Computed values

RPBE//rev-vdW-DF2 run on reaction Mo(CH2CHCH2)Cp(CO)2(g) + 1/8 (CH3)3CNH2(g) → Mo(s) + 11/4 CH3CCH(g) + 1/8 CH3CN(g) + 2 CO(g) (remark: this method missed its lab check, putting depositions too far uphill) finished: ZPE-uncorrected reaction energy (electronic energies only) = 5.40 eV, Gibbs free energy change at 200 °C for gaseous reactants and products each at 1 bar = 2.00 eV, Gibbs free energy change at 300 °C for gaseous reactants and products each at 1 bar = 1.36 eV, Gibbs free energy change at 400 °C for gaseous reactants and products each at 1 bar = 0.72 eV